Within r²SCAN, monoclinic Ba2CuAgAu6 (C2/m) is found to have an occupation n_5p per Ba atom of 6.0, an occupied Ba 5p band center relative to the Fermi level of -14.12 eV, an occupation n_3d per Cu atom of 9.8, an occupied Cu 3d band center relative to the Fermi level of -2.70 eV, an occupation n_4d per Ag atom of 9.9 and an occupied Ag 4d band center relative to the Fermi level of -4.91 eV.
Within r2SCAN+rVV10, monoclinic Li2LaPuSe4 (P2/m) is found to have an occupation n_4p per Se atom of 4.7 and an occupied Se 4p band center relative to the valence band maximum of -2.39 eV.
orthorhombic NaBiZn2F8 (Cmmm) was studied in r²SCAN, where its occupation n_6s per Bi atom equals 1.9, its occupied Bi 6s band center relative to the valence band maximum equals -7.42 eV, its occupation n_6p per Bi atom equals 0.9, its occupied Bi 6p band center relative to the valence band maximum equals -4.48 eV, its occupation n_3d per Zn atom equals 10 and its occupied Zn 3d band center relative to the valence band maximum equals -3.48 eV.
orthorhombic HfTi2Te (Pnma) was studied in r²SCAN, where its occupation n_5d per Hf atom equals 3.4, its occupied Hf 5d band center relative to the Fermi level equals -2.33 eV, its occupation n_3d per Ti atom equals 3.0, its occupied Ti 3d band center relative to the Fermi level equals -1.32 eV, its occupation n_5s per Te atom equals 1.6 and its occupied Te 5s band center relative to the Fermi level equals -13.61 eV.
monoclinic BaCu2RhF8 (C2/m) was studied in r2SCAN+U, where its occupation n_5p per Ba atom equals 6.0, its occupied Ba 5p band center relative to the Fermi level equals -12.38 eV, its occupation n_3d per Cu atom equals 9.5, its occupied Cu 3d band center relative to the Fermi level equals -3.00 eV, its occupation n_4d per Rh atom equals 7.1 and its occupied Rh 4d band center relative to the Fermi level equals -3.19 eV.
Within r2SCAN+U, Li4CuCo5O12 (C2) is found to have an occupation n_3d per Cu atom of 8.9, an occupied Cu 3d band center relative to the valence band maximum of -4.63 eV, an occupation n_3d per Co atom of 7.1, an occupied Co 3d band center relative to the valence band maximum of -2.63 eV, an occupation n_2p per O atom of 5.0 and an occupied O 2p band center relative to the valence band maximum of -3.15 eV.
Within r2SCAN+rVV10, monoclinic Bi2ZnTiO6 (Cm) is found to have an occupation n_6s per Bi atom of 1.7, an occupied Bi 6s band center relative to the valence band maximum of -9.27 eV, an occupation n_6p per Bi atom of 1.4, an occupied Bi 6p band center relative to the valence band maximum of -4.39 eV, an occupation n_3d per Zn atom of 9.9 and an occupied Zn 3d band center relative to the valence band maximum of -4.91 eV.
Within r²SCAN, cubic YbCr2Al20 (Fd-3m) is found to have an occupation n_3p per Al atom of 2.1 and an occupied Al 3p band center relative to the Fermi level of -4.39 eV.
Within r²SCAN, tetragonal Pd2CuIn (P4/mmm) is found to have an occupation n_4d per Pd atom of 9.4, an occupied Pd 4d band center relative to the Fermi level of -3.12 eV, an occupation n_3d per Cu atom of 9.8, an occupied Cu 3d band center relative to the Fermi level of -2.55 eV, an occupation n_5s per In atom of 1.2 and an occupied In 5s band center relative to the Fermi level of -6.26 eV.
monoclinic Ba2CoF6 (C2/m) was studied in r2SCAN+U, where its occupation n_5p per Ba atom equals 5.9, its occupied Ba 5p band center relative to the valence band maximum equals -11.23 eV, its occupation n_3d per Co atom equals 7.2, its occupied Co 3d band center relative to the valence band maximum equals -2.14 eV, its occupation n_2p per F atom equals 5.8 and its occupied F 2p band center relative to the valence band maximum equals -3.68 eV.
rhombohedral SrRhInSn (R3m) was studied in r²SCAN, where its occupation n_4d per Rh atom equals 8.6, its occupied Rh 4d band center relative to the Fermi level equals -2.07 eV, its occupation n_5s per In atom equals 1.3, its occupied In 5s band center relative to the Fermi level equals -5.68 eV, its occupation n_5p per In atom equals 2.3 and its occupied In 5p band center relative to the Fermi level equals -2.62 eV.
Within r²SCAN, orthorhombic Rh2Al (Cmcm) is found to have an occupation n_4d per Rh atom of 8.3, an occupied Rh 4d band center relative to the Fermi level of -2.85 eV, an occupation n_3p per Al atom of 2.0 and an occupied Al 3p band center relative to the Fermi level of -4.26 eV.